According to G0W0 from r2SCAN, Li2KRbO2 [No. 129] has a calculated Eg (G0W0) of 4.83 eV.
According to r2SCAN+rVV10, Sn2K3Rb3O3I4 [No. 164] has a formation enthalpy of -1.6 eV per atom.
At the DFT-r2SCAN level, Sr4GeS2 [No. 141] shows a magnetic moment of 0.0 μ_B/atom.
According to a learned potential (on structures that it relaxed and DFT didn't), barium indate [No. 55] (ion: H, by: interstitial, directions: 3) has an energy barrier for interstitial hydrogen migration in three dimensions from a machine-learned interatomic potential of 0.95 eV.
At the r2SCAN+rVV10 level, Sc2Cu2SrBa3O6Te2 [No. 99] shows a formation enthalpy of -2.6 eV per atom.
According to the study of doping limits (r2SCAN, against HSE06's band edges), WCaN2 [No. 194] has a VBM-referenced Fermi energy at the hole-doping limit of -2.66 eV and an n-type doping limit below the conduction band minimum of 0.84 eV.
According to r2SCAN+rVV10, Be2CuP2N5 [No. 36] has an atomic volume of 8 A^3/atom.
At the r2SCANh level, Ti7PdSr16O32 [No. 123] shows a formation enthalpy of -3.2 eV per atom.